formula & system & method & remark & log10 k_fwd (k_fwd in s⁻¹, adsorbed reactant) at 250 °C \\
\hline
clean (001) surface of C54-TiSi2 & reaction Mo(NMe2)4 → Mo(NMe2)3* + NMe2* (Mo(NMe2)4 = tetrakis(dimethylamido)molybdenum), 1.57 nm² cell, gas at 10 Pa & transition-state theory on optB88-vdW//r²SCAN+rVV10 & r2SCAN+rVV10 missed its lab check on sticking probabilities; its electronic state is in doubt; other bonds change too; the slab has a lower form; with estimated vibrations & 7.2 \\
amorphous Al2O3 with 7.2 OH per nm² & reaction O-H* + Ru(EtCp)2 → O-Ru(EtCp)* + EtCpH (Ru(EtCp)2 = bis(ethylcyclopentadienyl)ruthenium) at a full inhibitor layer of butylphosphonic acid (bound by BuPO3H2 + OH* → PC4H10O3* + H2O; 5.4 per nm²), 1.11 nm² cell, gas at 10 Pa & transition-state theory on ωB97M-V//r²SCAN+rVV10 & not checked against measurements; from a constrained structure, not a true saddle; one patch of a glass that a learned potential made; the reference layer relaxed to a lower form; the slab has a lower form; with estimated vibrations & -105.9 \\
amorphous SiO2 surface with 4.1 OH groups per nm² after Ru(tmm)(CO)3 reacts with O-H* to form O-Ru(CO)3(tmm·H)* & reaction Ru(CO)3(tmm·H)* + H2 → Ru(CO)2(tmm·H)(H2)* + CO, 1.45 nm² cell, gas at 10 Pa & transition-state theory on optB88-vdW//r²SCAN+rVV10 & not checked against measurements; a lower path may exist; one patch of a glass that a learned potential made; the ligand could probably leave far faster unaided; the slab has a lower form; with estimated vibrations & -3.0 \\
hydroxylated monoclinic ZrO2(-111), with 4.5 bridging OH per nm² & reaction O-H* + Hf(NMe2)4 → O-Hf(NMe2)3* + HNMe2 (Hf(NMe2)4 = tetrakis(dimethylamido)hafnium) at a full inhibitor layer of butylphosphonic acid (bound by BuPO3H2 + OH* → PC4H10O3* + H2O; 4.5 per nm²), 1.33 nm² cell, gas at 10 Pa & transition-state theory on rev-vdW-DF2//r²SCAN+rVV10 & not checked against measurements; from a constrained structure, not a true saddle; the reference layer relaxed to a lower form; with estimated vibrations & -102.6 \\
amorphous Si3N4 with 4.3 NH2 and 4.3 NH per nm² & reaction N-H* + RuO4 → N-RuO3(OH)*, 1.16 nm² cell, gas at 10 Pa & transition-state theory on HSE06-D3(BJ)//r²SCAN+rVV10 & r2SCAN+rVV10 missed its lab check on sticking probabilities; a lower path may exist; a spin crossing wasn't calculated; an electron probably moves on adsorption; its edge-sharing tetrahedra may be unusually reactive; its electronic state is in doubt; one patch of a glass that a learned potential made; the slab has a lower form; with estimated vibrations & 1.0 \\
bare Co(0001) & reaction Hf(NMe2)4 → Hf(NMe2)3* + NMe2* (Hf(NMe2)4 = tetrakis(dimethylamido)hafnium) at a full inhibitor layer of acetic acid (bound by AcOH → C2H3O2* + ½ H2; 6.8 per nm²), 1.47 nm² cell, gas at 10 Pa & transition-state theory on optB88-vdW//r²SCAN+rVV10 & not checked against measurements; a structure isn't fully relaxed; from a constrained structure, not a true saddle; the inhibitors move aside, over an unknown barrier; with estimated vibrations & -23.3 \\
clean Cu(111) surface & reaction RuO4 → RuO4* (between the inhibitors) at a full inhibitor layer of butylphosphonic acid (bound by BuPO3H2 → PC4H10O3* + ½ H2; 5.4 per nm²), less one molecule per cell,, 1.48 nm² cell, gas at 10 Pa & transition-state theory on rev-vdW-DF2//r²SCAN+rVV10 & not checked against measurements; from a constrained structure, not a true saddle; the adsorbed precursor is ionized, so this holds only at about one per cell; the inhibitors move aside, over an unknown barrier; the reference layer relaxed to a lower form; the top may be a constrained point on the way into the layer; with estimated vibrations & 3.4 \\
bare TiN(100) & reaction Ru(EtCp)(dmpd) → C14H19Ru* + H* (by C-H scission, with the H going to the surface's N; Ru(EtCp)(dmpd) = (2,4-dimethylpentadienyl)(ethylcyclopentadienyl)ruthenium), 1.16 nm² cell, gas at 10 Pa & transition-state theory on optB88-vdW//r²SCAN+rVV10 & r2SCAN+rVV10 missed its lab check on sticking probabilities; with estimated vibrations & 1.9 \\